compound	symmetry	theory	mean density of states in a window of roughly ±0.2 eV centred on EF [states/eV per atom]	average vF [10⁵ m/s]
RuIr3	Cmmm, No. 65	BEEF-vdW	0.968	6.346